Simulation summary

gaseous V(OMe)3, name: trimethoxovanadium | ωB97M-V//ωB97X-D3(BJ) | contribution of vanadium 3d atomic orbitals to the molecular orbital holding the excess electron in the relaxed anion: 79 % | contribution of vanadium 4s atomic orbitals to the molecular orbital holding the excess electron in the relaxed anion: 15 % | RMS radius of the excess-electron orbital in the relaxed anion: 1.3 Å